DFT results

When rhombohedral MgZrN2 [#166] (+2% biaxial strain in the (0001) plane) is calculated with PBEsol on HSE06 bands + spin-orbit coupling, the spherically averaged electron mobility μ_n (300 K) is 240.2 cm²/(V s), the mean μ_e in the strained plane at room temperature is 241.7 cm²/(V s), the electron mobility perpendicular to the strained plane at room temperature is 237.2 cm²/(V s), the direction-averaged hole drift mobility at room temperature is 47.01 cm²/(V s), the average hole mobility in the strained plane at room temperature is 28.00 cm²/(V s) and the component of the hole mobility tensor normal to the strained plane at room temperature is 85.02 cm²/(V s). We ran PBEsol on HSE06 bands + spin-orbit coupling on orthorhombic B3NP2 [#44] (-3% uniaxial strain along [010]) and found that its spherically averaged electron mobility μ_n (300 K) is 610.0 cm²/(V s), its electron mobility along the stress direction at room temperature is 926.5 cm²/(V s), its electron mobility μ_e at room temperature averaged over directions normal to the stress axis is 451.8 cm²/(V s) and its 300 K mobility of holes in the loading direction is 90.27 cm²/(V s).